Computed values

Compound & System & Method & Remark & Nearest-neighbour N_ads–Si_surf distance [angstrom] & Maximum C–N bond distance in the adsorbate [angstrom] & Length of the N–Si bond in the adsorbed state [angstrom] & Maximum Si–H bond distance in the adsorbate [angstrom] \\
\hline
SiH3N(CH3)2 adsorbed on Si-terminated tetragonal MoSi2(112) precovered with 6.5 Br per nm² & 1.24 nm² cell & rev-vdW-DF2 & the surface itself rearranges; the layer rearranges into a higher form than its reference, and a lower one may exist; the layer has a lower arrangement that the search missed & 2.00 & 1.50 & 1.85 & 1.49 \\